Computed values

## Bi2PdAuO6 (P21/c)
DFT (r2SCAN) results
volume: 14.3 Å³ per atom

## Ba7InSb2O2 (I4/mmm), 121Sb Mössbauer spectrum
r2SCAN+rVV10 results
isomer shift against InSb (Sb): 1.22 mm/s
quadrupole coupling (Sb): 2.63 mm/s
field gradient Vzz (Sb): -6.00 ×10²¹ V/m²
field gradient's asymmetry (Sb): 0.15